Calculated properties

monoclinic Ga2O3, substitutional Au on the Ga site (Au_Ga), at the 4i position with 6 O nearest neighbours at 2.00 Å on average by DFT-HSE06 => emission width at 300 K (electron capture at charge +1) 0.72 eV
gas-phase reaction MoF3(OH)2 → MoF2(OH)2 + F by a collision-limit estimate on ωB97M-V//PBE0-D3(BJ) (remark: not checked against measurements) => log10 of an upper bound on the high-pressure rate constant in s⁻¹ (200 °C) -28.8, log10 of an upper bound on the high-pressure rate constant in s⁻¹ (300 °C) -20.7, log10 of an upper bound on the high-pressure rate constant in s⁻¹ (400 °C) -15.0
an isolated pair of neutral Mg and Os atoms, lowest electronic state found, relative to the separate atoms by scalar-relativistic PBE0 (remark: not checked against measurements) => interaction energy (0.6 Å apart) 727.4 eV, interaction energy (0.7 Å apart) 427.2 eV, interaction energy (0.8 Å apart) 264.6 eV
amorphous Si3N4 with 4.3 NH2 and 4.3 NH per nm², carrying the product of N-H* + RuCp2 → N-Ru(C5H5)* + CpH, reaction Ru(C5H5)* + H2 → RuH* + CpH, in-plane cell area 1.16 nm² by ωB97M-V//r2SCAN+rVV10 (remark: not checked against measurements; from a constrained structure, not a true saddle; its edge-sharing tetrahedra may be unusually reactive; one patch of a glass that a learned potential made; the reference surface relaxed to a lower form; the slab has a lower form; the surface rearranged as it relaxed) => activation barrier (from the adsorbed state) 0.94 eV, transition-state energy (relative to the separated reactants) 0.83 eV
Ni(PF3) on Si-terminated NiSi2(111) by r2SCAN+rVV10//rev-vdW-DF2 (remark: the same calculation in rev-vdW-DF2 missed its lab check) => formation energy (against Ni(s), HF(g), PH3(g) and H2(g)) -3.32 eV
underdense amorphous InGaZnO4 of density 4.75 g/cm³, H atom (neighbours Zn at 1.74 Å (which has 3 O); nearest O at 2.33 and 2.54 Å) with the most spin in its sphere at interstitial H (charge 0; as H on metal; nearest metals Zn at 1.7 Å, In at 2.6 Å, In at 2.8 Å, In at 3.0 Å and Ga at 3.2 Å) by DFT-r2SCAN (remark: a learned potential made the glass; the structure isn't a minimum in HSE06; this form is never the stable one in HSE06) => isotropic ¹H hyperfine coupling 1008 MHz, principal ¹H hyperfine value (smallest in size) 1005 MHz, principal ¹H hyperfine value (middle in size) 1009 MHz, principal ¹H hyperfine value (largest in size) 1011 MHz
IrF adsorbed on Ir(111) precovered with 2.9 I per nm², 1.03 nm² cell by rev-vdW-DF2 => shortest bond from adsorbate Ir to surface Ir 2.46 Å, Ir-F bond length within the adsorbate 1.90 Å
monoclinic HfO2, substitutional Nb on the Hf site (Nb_Hf), under the most favourable growth conditions for the dopant, Δμ_Nb = -0.73 eV and Δμ_Hf = -3.76 eV relative to the elemental phases by r2SCAN with HSE06 band edges (remark: the defect may not keep this charge in a larger cell; not checked against measurements) => formation energy with Fermi level at valence band top (charge -3) 16.31 eV
MeSH adsorbed on α-quartz SiO2(0001) with 9.7 geminal silanols per nm², coverage 0.70 × 10¹⁴ cm⁻², molecular state by RPBE-D3//r2SCAN+rVV10 (remark: the same calculation in r2SCAN+rVV10 missed its lab check) => adsorption energy (negative if bound) -0.32 eV
Pt2Mo-type Ni2V in Immm, no. 71, relaxed using the r2SCAN functional, a the shortest axis and c the longest by LAK + Boltzmann transport with a constant relaxation time (remark: the same calculation in r2SCAN missed its lab check on Hall coefficients for a constant mean free path; a component's sign depends on the scattering that is assumed; so anisotropic that a polycrystal's value can lie far from the mean) => ordinary weak-field Hall coefficient at 295 K (negative if electron-like) (field along a) 2.00 ×10⁻¹⁰ m³/C, ordinary weak-field Hall coefficient at 295 K (negative if electron-like) (field along b) -0.301 ×10⁻¹⁰ m³/C, ordinary weak-field Hall coefficient at 295 K (negative if electron-like) (field along c) 0.854 ×10⁻¹⁰ m³/C, ordinary weak-field Hall coefficient at 295 K (negative if electron-like) (averaged over directions) 0.850 ×10⁻¹⁰ m³/C
Cu (111), bare, reaction [C4H9O3P]H* + Hf(MeCp)2Me(OMe) → [C4H9O3P]Hf(MeCp)2(OMe)* + CH4 (Hf(MeCp)2Me(OMe) = methoxo(methyl)bis(methylcyclopentadienyl)hafnium) at a full inhibitor layer of butylphosphonic acid (bound by BuPO3H2 → PC4H10O3* + ½ H2; 5.4 per nm²), 1.48 nm² periodic slab, gas held at 10 Pa by transition-state theory on r2SCAN+rVV10 (remark: not checked against measurements; from a constrained structure, not a true saddle; the final products' energy is unknown; with estimated vibrations) => log10 of the net rate per site in s⁻¹, ignoring competing reactions (150 °C) -55.8, log10 of the net rate per site in s⁻¹, ignoring competing reactions (250 °C) -45.6, log10 of the net rate per site in s⁻¹, ignoring competing reactions (350 °C) -38.6
the gas-phase protolysis InF3 + N2H4 → In(NH2NH)F2 + HF by PW6B95-D3(BJ)//ωB97X-D3(BJ) => reaction enthalpy at 298 K 30.5 kJ/mol
monoclinic HfO2 (P21/c) alloyed with Y and Ta at 3.12% and 3.12% of the metal sites, respectively, unstressed, disorder represented by a single Hf30YTaO64 quasirandom cell by r2SCAN+rVV10 (remark: not checked against measurements) => shortest edge of the pseudocubic cell 5.095 Å, middle edge of the pseudocubic cell 5.189 Å, longest edge of the pseudocubic cell 5.261 Å
InRhY in P-62m, no. 189, r2SCAN-relaxed structure by r2SCAN with spin–orbit coupling + Boltzmann transport with a constant mean free path (remark: the same calculation in r2SCAN missed its lab check; so anisotropic that a polycrystal's value can lie far from the mean) => ordinary weak-field Hall coefficient at 295 K (negative if electron-like) (field along a) -1.19 ×10⁻¹⁰ m³/C, ordinary weak-field Hall coefficient at 295 K (negative if electron-like) (field along c) -2.20 ×10⁻¹⁰ m³/C, ordinary weak-field Hall coefficient at 295 K (negative if electron-like) (averaged over directions) -1.53 ×10⁻¹⁰ m³/C
bare (0001)-oriented ruthenium surface, C atom (in C13H17HfO; bonded to 3 H and C; C-C 1.49 Å) of reacted Hf(MeCp)2Me(OMe) (split into C13H17HfO (on Ru) and CH3 (on Ru)), coverage 0.63 × 10¹⁴ cm⁻² by PBEsol ΔSCF on r2SCAN+rVV10 geometries (remark: not checked against measurements; other products may be lower) => core-level C 1s binding-energy shift (relative to C bonded to 3 H and C in gaseous Hf(MeCp)2Me(OMe), after adding the adsorbate-free surface's work function) -0.55 eV
monoclinic HfO2 (P21/c) alloyed with In and Ta at 6.25% and 6.25% of the metal sites, respectively, unstressed, disorder represented by a single Hf28In2Ta2O64 quasirandom cell by DFT-PBEsol (remark: not checked against measurements) => shortest edge of the pseudocubic cell 5.096 Å, middle edge of the pseudocubic cell 5.173 Å, longest edge of the pseudocubic cell 5.272 Å
sapphire (Al2O3), substitutional Zr on the Al site (Zr_Al) by r2SCAN with HSE06 band edges (remark: this method missed its lab check) => highest stable charge 1 e, lowest stable charge -1 e
one W atom on free-standing monolayer h-BN with a single B vacancy, at 6% biaxial tension, adatom at its adsorption site, supercell with 71 sheet atoms by r2SCAN+rVV10 => highest filled level relative to the vacuum (on the atom's side) -4.02 eV, lowest empty level relative to the vacuum (on the atom's side) -2.14 eV
ionizing collision of an electron with a free BH2I molecule producing BH2 + I⁺ + 2e by B2GP-PLYP-D3(BJ)//ωB97X-D3(BJ) (remark: not checked against measurements) => thermochemical threshold energy at 0 K 13.89 eV
Si-terminated Mo5Si3(110) slab with adsorbed cyclo[CH2CH2CH2CH2CH2CH] by rev-vdW-DF2 => shortest bond from adsorbate C to surface Si 1.94 Å, longest C-C bond length within the adsorbate 1.54 Å
pair of neutral Ca and Ni atoms in vacuum, most stable electronic state found by scalar-relativistic r2SCAN => energy of the next electron configuration found above the lowest (0.2 Å apart) 0.47 eV, energy of the next electron configuration found above the lowest (0.35 Å apart) 0.91 eV, energy of the next electron configuration found above the lowest (0.4 Å apart) 0.17 eV, energy of the next electron configuration found above the lowest (0.5 Å apart) 0.77 eV, energy of the next electron configuration found above the lowest (0.6 Å apart) 0.21 eV
W (110), bare, full inhibitor layer of benzenethiol (bound by PhSH → C6H5* + S* + ½ H2), surface cell area 1.48 nm², 2.0 molecules nm⁻² by r2SCAN+rVV10 (remark: the first product reacted further; this form may be reached only by further steps) => diameter of the widest opening once the most weakly held molecule is removed 4.1 Å, fraction of the surface covered by the molecules' van der Waals spheres 0.86, diameter of the widest opening 2.5 Å, mean height of the molecules' top atoms above the surface 2.9 Å
Σ85 (920)[001] symmetric tilt grain boundary in fcc Al by DFT-PBEsol (remark: the same calculation in r2SCAN missed its lab check) => grain boundary energy 0.582 J/m²
gas-phase Ru(CO)3⁺ production via e⁻ + Ru(CO)3(OH2) → Ru(CO)3⁺ + H2O + 2e⁻ by r2SCAN-D4//ωB97X-D3(BJ) (remark: not checked against measurements) => thermochemical threshold energy at 0 K 8.71 eV